HISS run on oxygen interstitial close to the amorphous HfO2/amorphous InGaZnO4 interface, 3.8 Å into the amorphous HfO2 from interface 1, bonded to 3 Hf at charge +2, bonded to 1 Ga + 2 Hf + 1 In at charge -2 (remark: one site in one model; the defect moves or rebonds away from this site; its depth differs with its charge; the same calculation in HSE06 missed its lab check) finished: E(0/-2) − EV, with EV of amorphous InGaZnO4 = 2.56 eV